With r²SCAN, we obtain for Sr2Cu6Sb5 [I4/mmm, tetragonal] a real relative permittivity (n² − k²) at 633 nm of 8.0 and an Im(ε) at 633 nm of 20.